crystal; symmetry; system; functional; computed E_gap [eV]
Ag7Cu2; P-3m1, No. 164; (10-10) slab, slab thickness = 9.8 Å; GGA-PBEsol; 0.0